First-principles data

Within PBEsol, an adsorbed niobium cluster of 6 atoms on the clean Ta-terminated θ-TaN(0001) surface (lowest-energy 3D or upright configuration) is found to have a minimum Nb–Nb distance within the cluster of 2.41 angstrom, a shortest distance to a surface Ta atom of 2.55 angstrom, a Bader net charge on the supported cluster (positive = electron-deficient) of -0.11 e, a sum of the Hirshfeld spin moments of the cluster atoms of 0.0 μ_B and a cluster–support adhesion energy, E_adh (gas-phase cluster fixed in the adsorbed geometry as reference, positive for binding) of 20.97 eV.
The etch step (*O)2Si(OH)2 + HF(g) + HF(g) → (*O)SiF(OH)2 + *OH + HF(g) (HF breaking the Si-O back bond, with a second HF as the proton's relay) on amorphous SiO2 with an OH coverage of 4.1 nm⁻² (site with one Si atom initially bonded to four O atoms (1.60, 1.63, 1.64, 1.64 Å), 1.45 nm² surface cell) was studied in HSE06-D3(BJ)//r2SCAN+rVV10 (remark: not checked against measurements; a better way to the gas may need less; one patch of a glass that a learned potential made; one site of one small amorphous model; the surface is metastable, as it has a lower form), where its E_des of the gaseous product equals 0.23 eV.